First-principles data

When Cs2AgBiBr6 (space group Fm-3m) is calculated with HSE06+D3, the heat of formation is -1.26 eV/atom.

We ran PBEsol, harmonic, on the crystal relaxed again in that on α-Na3SbS4 and found that its highest zone-centre mode frequency (LO/TO splitting included) is 387 cm^-1.

We ran revPBE+D3 on delafossite CuFeO2 (space group R-3m, rhombohedral) and found that its heat of formation is -0.76 eV/atom. In experiments on it, the formation enthalpy is -512.9 kJ/mol (298 K).

When argyrodite-type Ag7AsS6 is calculated with r2SCAN+rVV10, the theoretical bandgap is 0.79 eV.

When half-Heusler ZrNiSn (space group F-43m) (on the r2SCAN structure) is calculated with RPA, the crystal cohesive energy is 5.28 eV/atom.

We ran HSE06 hybrid DFT on galena (PbS) (space group Fm-3m, cubic) and found that its heat of formation is -0.56 eV/atom. When it is measured, the formation enthalpy is -100.4 kJ/mol, or -0.5203 eV/atom (298 K).

When LiCrGe2O6 (space group P21/c) is calculated with MS2, the C33 is 172 GPa, the C44 is 59.8 GPa and the C66 is 69.0 GPa.

When triclinic CuWO4 is calculated with r2SCAN+rVV10, the heat of formation is -1.83 eV/atom. As measured, CuWO4 (P-1) has a formation enthalpy of -1105 kJ/mol (298 K).